Task: estimate the r2SCAN result for tetragonal CuGa5Se8 (space group #111).
Answer: density 5.18 g/cm³, energy above competing phases 2 meV/atom and cohesive energy 3.40 eV/atom

Q: What does r²SCAN+rVV10 give for a hexagonal ZnMoN2(10-10) slab (space group #186)?
A: The surface energy is 2.9 J/m2.

Q: What does HSE06 give for tetragonal Ag2GaBS4 (space group #82)?
A: The calculated least direct gap is 2.93 eV, the calculated band gap with spin-orbit coupling is 2.77 eV, the density is 4.67 g/cm³ and the energy above competing phases is 30 meV/atom.

Q: What does r²SCAN+rVV10 give for rhombohedral SnSb3 (space group #160)?
A: The net magnetic moment is 0.0 μB/atom.